When the (100) surface of RuPdGeSi (space group Pmn21) (9.4 Å film) is calculated with OFR2 (remark: doubtful: it includes the strain energy of another functional's geometry), the surface formation energy is 1.77 J/m². We ran MACE-MPA-0 (machine-learned potential) on a (110)-oriented antifluorite lithium sulphide surface (space group Fm-3m, No. 225) (12.0 Å film) and found that its surface formation energy is 0.49 J/m². When a (100)-oriented KSnH surface (space group Ama2, No. 40) (14.0 Å film) is calculated with HSE06 hybrid DFT, the surface formation energy is 0.47 J/m². We ran GGA-PBEsol on a (311)-oriented IrSn2 surface (space group Fm-3m, No. 225) (5.7 Å film) and found that its surface formation energy is 1.27 J/m². We ran HSE06 hybrid DFT on a (100)-oriented LiAgMoO4 surface (space group I-4, No. 82) (12.6 Å film) and found that its surface formation energy is 0.24 J/m². We ran rev-vdW-DF2 on a (001)-oriented Ba2Pb surface (space group Pnma, No. 62) (21.2 Å film) (remark: doubtful: it includes the strain energy of another functional's geometry) and found that its surface formation energy is 0.72 J/m². We ran rev-vdW-DF2 on a (10-10)-oriented Fr2ThI6 surface (space group P-3m1, No. 164) (21.8 Å film) (remark: doubtful: it includes the strain energy of another functional's geometry) and found that its surface formation energy is 0.13 J/m². When the (11-20) surface of CeTi2O6 (space group P-31m) (10.1 Å film) is calculated with HSE06 hybrid DFT, the surface formation energy is 0.97 J/m². We ran r2SCAN meta-GGA on a (001)-oriented Ta8Au surface (space group I4/mmm, No. 139) (3.4 Å film) and found that its surface formation energy is 2.83 J/m². We ran GGA-PBEsol on a (100)-oriented BeHg2Te3 surface (space group Cmc21, No. 36) (13.1 Å film) and found that its surface formation energy is 0.16 J/m². We ran GGA-PBEsol on a (0001)-oriented triiron silicide surface (space group P63/mmc, No. 194) (6.1 Å film) and found that its surface formation energy is 2.20 J/m². We ran HSE06 hybrid DFT on a (101)-oriented Ti5RhSb2 surface (space group I4/mcm, No. 140) (9.2 Å film) (remark: doubtful: it includes the strain energy of another functional's geometry) and found that its surface formation energy is 1.62 J/m². When the (010) surface of Ca6Pd5Ag (space group Cmmm) (14.9 Å film) is calculated with GGA-PBEsol, the surface formation energy is 0.79 J/m². When a (111)-oriented antifluorite magnesium methanide surface (18.8 Å film) is calculated with WC (remark: doubtful: it includes the strain energy of another functional's geometry), the surface formation energy is 0.94 J/m². When the (111) surface of MgGa3 (space group Pm-3m) (7.2 Å film) is calculated with BEEF-vdW (remark: doubtful: it includes the strain energy of another functional's geometry), the surface formation energy is 0.47 J/m². We ran r2SCAN meta-GGA on a (100)-oriented tin(II) sulfide surface (space group I4/m, No. 87) (16.6 Å film) and found that its surface formation energy is 0.07 J/m².